Calculated properties

compound & symmetry & theory & lowest optical phonon at the zone centre (negative if imaginary) [cm⁻¹] \\
\hline
CsB$_3$C$_5$ & Amm2 & SevenNet-l3i5 (machine-learned potential) & 52.76 \\